First-principles data

formula, space group, theory, remark, Ba2CuO3–Ba2CoO3 mixing energy (Immm endmembers as reference) [meV atom⁻¹]
Ba4CoCuO6, C2/m, r²SCAN, doubtful: the cell and its end members may not have kept one structure, -38.86